{"formula": "zinc blende AlP", "sg": "F-43m", "case": "hydrogen-for-phosphorus substitution (H(P))", "xc": "DD-RSH-CAM", "distance from the H atom to its nearest neighbour, Al (charge 0) [Å]": 1.68, "displacement of the H atom from the lattice site (charge 0) [Å]": 1.36, "distance from the H atom to its nearest neighbour, Al (charge -1) [Å]": 1.78, "displacement of the H atom from the lattice site (charge -1) [Å]": 1.27}
{"formula": "B3 AlSb", "case": "hydrogen-for-antimony substitution (H(Sb))", "xc": "r2SCAN+rVV10", "distance from the H atom to its nearest neighbour, Al (charge -2) [Å]": 1.68, "displacement of the H atom from the lattice site (charge -2) [Å]": 1.34}
{"formula": "zinc blende AlAs", "case": "hydrogen-for-arsenic substitution (H(As))", "xc": "hybrid DFT (HSE06)", "distance from the H atom to its nearest neighbour, Al (charge +2) [Å]": 1.93, "displacement of the H atom from the lattice site (charge +2) [Å]": 0.93, "distance from the H atom to its nearest neighbour, Al (charge 0) [Å]": 1.68, "displacement of the H atom from the lattice site (charge 0) [Å]": 1.36, "distance from the H atom to its nearest neighbour, Al (charge -1) [Å]": 1.77, "displacement of the H atom from the lattice site (charge -1) [Å]": 1.26}
{"formula": "Al7BN8", "sg": "Cm", "case": "H on N's site, an ordered alloy, on the 2a site with 1 B + 3 Al neighbours at a mean 1.83 Å", "xc": "hybrid DFT (HSE06)", "distance from the H atom to its nearest neighbour, Al (charge +2) [Å]": 1.92, "displacement of the H atom from the lattice site (charge +2) [Å]": 0.50, "distance from the H atom to its nearest neighbour, B (charge 0) [Å]": 1.20, "displacement of the H atom from the lattice site (charge 0) [Å]": 0.73, "distance from the H atom to its nearest neighbour, B (charge -1) [Å]": 1.21, "displacement of the H atom from the lattice site (charge -1) [Å]": 0.74}
{"formula": "ScAl7N8", "sg": "Cm", "case": "hydrogen-for-nitrogen substitution (H(N)), ordered alloy, Wyckoff 4b, NN: 3 Al + 1 Sc, d_avg = 1.91 Å", "xc": "DFT (r2SCAN)", "distance from the H atom to its nearest neighbour, Al (charge +2) [Å]": 1.94, "displacement of the H atom from the lattice site (charge +2) [Å]": 0.23, "distance from the H atom to its nearest neighbour, Al (charge 0) [Å]": 1.70, "displacement of the H atom from the lattice site (charge 0) [Å]": 1.29, "distance from the H atom to its nearest neighbour, Al (charge -1) [Å]": 1.71, "displacement of the H atom from the lattice site (charge -1) [Å]": 1.30}
{"formula": "wurtzite AlN", "case": "hydrogen-for-nitrogen substitution (H(N))", "xc": "DFT (r2SCAN)", "distance from the H atom to its nearest neighbour, Al (charge +2) [Å]": 2.03, "displacement of the H atom from the lattice site (charge +2) [Å]": 0.15, "distance from the H atom to its nearest neighbour, Al (charge 0) [Å]": 1.62, "displacement of the H atom from the lattice site (charge 0) [Å]": 1.73, "distance from the H atom to its nearest neighbour, Al (charge -1) [Å]": 1.69, "displacement of the H atom from the lattice site (charge -1) [Å]": 1.34}
{"formula": "GaAl7N8", "sg": "Cm", "case": "hydrogen-for-nitrogen substitution (H(N)), ordered alloy, Wyckoff 4b, NN: 3 Al + 1 Ga, d_avg = 1.90 Å", "xc": "DFT (r2SCAN)", "remark": "this charge state isn't settled", "distance from the H atom to its nearest neighbour, Al (charge -2) [Å]": 1.73, "displacement of the H atom from the lattice site (charge -2) [Å]": 1.14}